| Compound | Case | Functional | Remark | Result |
|---|---|---|---|---|
| wurtzite ZnO with Cd on 25% of the cation sites | stress-free, one quasi-random Zn36Cd12O48 cell, uniform polarization reversal through the layered hexagonal structure | DFT (PBEsol) | not checked against measurements | energy barrier for polarization reversal 107.3 meV per formula unit; energy of the polarization-reversed state with respect to the starting state, for a fixed dopant arrangement 0.7 meV per formula unit; spontaneous polarisation along c, taken as half the switched charge 79.7 μC cm⁻² |
| polar o-ZrO2 with 6.25% of the cations replaced by Sc and 1.56% of the O sites left vacant as compensation | (001)-oriented film at +1% biaxial strain, single Zr30Sc2O63 special quasirandom structure, lowest unconstrained polarization-switching path found for 32 formula units | DFT (PBEsol) | not checked against measurements; the path passes a structure below both polar states | energy barrier for polarization reversal 22.1 meV per formula unit |
| HfO2 in the polar orthorhombic Pca2_1 structure with La replacing 6.25% and Ce replacing 3.12% of the cations, charge-balanced by vacancies on 1.56% of the O sites | stress-free, single Hf29La2CeO63 special quasirandom structure, collective polarization reversal through the nonpolar tetragonal intermediate | DFT (PBEsol) | not checked against measurements; the tetragonal structure is distorted | energy barrier for polarization reversal 59.1 meV per formula unit; energy of the polarization-reversed state with respect to the starting state, for a fixed dopant arrangement 31.3 meV per formula unit; spontaneous polarisation along c, taken as half the switched charge 46.3 μC cm⁻² |
| polar o-ZrO2 with 3.12% of the cations replaced by Mg and 1.56% of the O sites left vacant as compensation | -1% biaxially strained (001) film, disorder represented by a single Zr31MgO63 SQS, concerted polarization flip via Pbcm as the oxygens pass between cations from one side of their plane to the other | r2SCAN meta-GGA | not checked against measurements | energy barrier for polarization reversal 132.8 meV per formula unit; energy of the polarization-reversed state with respect to the starting state, for a fixed dopant arrangement 0.0 meV per formula unit; spontaneous polarisation along c, taken as half the switched charge 65.7 μC cm⁻² |
| polar orthorhombic (Pca2_1) HfO2, V on 12.5% of cation sites, compensating cation vacancies on 3.12% of cation sites | stress-free, one SQS (Hf27V4O64), homogeneous switching, polar layers become spacers and spacers become polar | HSE06 on r2SCAN+rVV10 geometries | not checked against measurements; may be too low, as this method's own top may lie elsewhere | energy barrier for polarization reversal 40.6 meV per formula unit |
| polar orthorhombic (Pca21) ZrO2 | (001) film at -2% biaxial strain, uniform polarization reversal with oxygen crossing the cation planes, through Pbcm | DFT (PBEsol) | not checked against measurements | energy barrier for polarization reversal 130.0 meV per formula unit; spontaneous polarisation along c, taken as half the switched charge 64.7 μC cm⁻² |
| polar o-HfO2 with 3.12% of the cations replaced by Ba and 1.56% of the O sites left vacant as compensation | +1% biaxially strained (111) film, disorder represented by a single Hf31BaO63 SQS, concerted polarization flip via Pbcm as the oxygens pass between cations from one side of their plane to the other | DFT-LDA | not checked against measurements | energy barrier for polarization reversal 161.9 meV per formula unit; energy of the polarization-reversed state with respect to the starting state, for a fixed dopant arrangement 1.6 meV per formula unit; spontaneous polarisation along c, taken as half the switched charge 65.9 μC cm⁻² |
| Zr-doped polar orthorhombic HfO2 (Pca2₁) with Zr on 50% of cation sites | cell relaxed to zero stress, single Hf16Zr16O64 SQS, all units switched together through Pbcm, oxygen penetrating the cation planes | r2SCAN meta-GGA | not checked against measurements | energy barrier for polarization reversal 161.5 meV per formula unit; energy of the polarization-reversed state with respect to the starting state, for a fixed dopant arrangement 0.0 meV per formula unit; spontaneous polarisation along c, taken as half the switched charge 68.5 μC cm⁻² |